Calculations on a neutral vacancy on the Ge sublattice (V(Ge)) (site 1 of 9) in Ge₉Si₅ (space group No. 8) (supercell size: 42 atoms) with DFT (PBEsol) (remark: doubtful: the moment doesn't fit the electron count, so bands are partly filled on this k-mesh) yield a net spin moment of the cell of 0.512 μB and a largest spin moment on one atom of 0.067 μB.
With r2SCAN+SOC, we obtain for a La₂SbSe(112̄0) slab (space group No. 166) (t_film = 4.4 Å) a work function of 2.8 eV.
Calculations on BaZnTiSe₄ (space group No. 125) with DFT (PBEsol) yield a formation energy of -1.2 eV per atom.
Calculations on Ga substituting for Ge (Ga(Ge)) (site 1 of 2) in Hf₃Ge₃N₈ (space group No. 5) (1 out of 6) with WC (remark: doubtful: it includes the strain energy of another functional's geometry) yield a substitution energy of 0.3 eV.